{"formula": "Si(100)-(2×1), with one H on each dimer atom", "case": "gain peak (mostly the C-H stretch of CH bonded to two C) in the infrared difference spectrum (after less before, reacting groups only, field normal to the surface, 20 cm-1 line width) of the step Si-H* + SiPh(OMe)3 → Si-SiPh(OMe)2* + MeOH, 1.2 nm² cell", "xc": "r2SCAN+rVV10", "remark": "not checked against measurements; the product may have lower forms", "infrared intensity gained (per cell, as that of one line of the same height) [km/mol]": 7.3}